Calculated properties

Ca3NbO6 (P2_1/c) was studied in r2SCAN, where its Nb magnetic moment equals -0.03 Bohr magnetons.

AlCoZr4 (I422) was studied in r2SCAN, where its Zr magnetic moment equals -0.09 Bohr magnetons and its Co magnetic moment equals 1.15 Bohr magnetons.

Within r²SCAN+U, BiCrF6 (R-3) is found to have a Cr magnetic moment of 2.41 Bohr magnetons.

Cs2NpF7 (C2/c) was studied in r²SCAN+U, where its Np magnetic moment equals 1.78 Bohr magnetons.